Calculated properties

LaFeBN (P4/nmm) was studied in DFT (r2SCAN), where its interband ε2 (0.5 eV) equals 45, its interband ε2 (0.75 eV) equals 30, its interband ε2 (1 eV) equals 27, its interband ε2 (1.25 eV) equals 18, its interband ε2 (1.5 eV) equals 12 and its interband ε2 (2 eV) equals 14.